Calculated properties

- CoSn$_{2}$ (cobalt distannide) (I4/mcm, #140): HISS calculated E$_{g}$ 0.00 eV
- OsRuN$_{4}$ (P2/m, #10), 1:1 superlattice: hybrid DFT (HSE06) calculated E$_{g}$ 0.00 eV
- HfLi$_{2}$AgAuHg (Pc, #7), 2:2 superlattice: HISS calculated E$_{g}$ 0.00 eV
- Y$_{3}$ZnN (Pm$\bar{3}$m, #221): DFT-PBEsol calculated E$_{g}$ 0.00 eV